1. WMo3 in P2/m, -2.4% uniaxial strain along [001]: r2SCAN meta-GGA maximum first-shell W–neighbour separation r_max 2.759 angstrom, average strain perpendicular to the loading direction 0.732 %
2. Ti2WMoSi4 in Pmm2, -1.5% biaxial strain in the (001) plane: GGA-PBEsol maximum first-shell W–neighbour separation r_max 3.004 angstrom, ε⊥ (normal to the (001) plane) 2.031 %
3. ZrW3Si4 in Pmm2, -0.5% uniaxial strain along [010]: GGA-PBEsol maximum first-shell W–neighbour separation r_max 2.655 angstrom, average strain perpendicular to the loading direction 0.278 %
4. ZnWO4 in P2/c, -0.5% biaxial strain in the (001) plane: GGA-PBE maximum first-shell W–neighbour separation r_max 2.147 angstrom, ε⊥ (normal to the (001) plane) 0.405 %
5. W2MoVS8 in Pmm2, +1.5% biaxial strain in the (010) plane: PBE+D3(BJ) maximum first-shell W–neighbour separation r_max 2.413 angstrom, ε⊥ (normal to the (010) plane) -0.451 %
6. WVSe2Te2, nanosheet, +6% uniaxial strain along a shortest lattice vector, other dimensions held: GGA-PBEsol (remark: doubtful) maximum first-shell W–neighbour separation r_max 2.843 angstrom
7. WMo3N4 in P2/m, +0.5% uniaxial strain along [010]: GGA-PBEsol maximum first-shell W–neighbour separation r_max 2.157 angstrom, average strain perpendicular to the loading direction -0.126 %
8. CoWP in Pnma, at 12 GPa: GGA-PBE maximum first-shell W–neighbour separation r_max 3.052 angstrom, ΔV/V -3.929 %
9. WGeSi in Cm, +2% uniaxial strain along [010]: r2SCAN meta-GGA maximum first-shell W–neighbour separation r_max 2.711 angstrom, average strain perpendicular to the loading direction -0.263 %
10. TiW in Cmmm, +1% biaxial strain in the (010) plane: GGA-PBE maximum first-shell W–neighbour separation r_max 2.774 angstrom, ε⊥ (normal to the (010) plane) -1.045 %
11. TaWMo2N2 in P21/m, +3% uniaxial strain along [100]: GGA-PBEsol maximum first-shell W–neighbour separation r_max 2.203 angstrom, average strain perpendicular to the loading direction -0.917 %
12. NbWMo5 in Fmm2: GGA-PBEsol maximum first-shell W–neighbour separation r_max 2.727 angstrom
13. WTeO3Se3 in Cmm2, at 3 GPa: DFT-LDA maximum first-shell W–neighbour separation r_max 1.823 angstrom, ΔV/V -7.679 %
14. W4MoC5 in Cm, -3% uniaxial strain along [010]: r2SCAN meta-GGA maximum first-shell W–neighbour separation r_max 2.210 angstrom, average strain perpendicular to the loading direction 0.629 %
15. W3Ti4MoSi8 in Pm, -0.8% biaxial strain in the (010) plane: r2SCAN meta-GGA maximum first-shell W–neighbour separation r_max 2.612 angstrom, ε⊥ (normal to the (010) plane) 0.822 %
16. TaW2 in Fmmm, -2.4% biaxial strain in the (001) plane: GGA-PBE maximum first-shell W–neighbour separation r_max 3.246 angstrom, ε⊥ (normal to the (001) plane) 2.333 %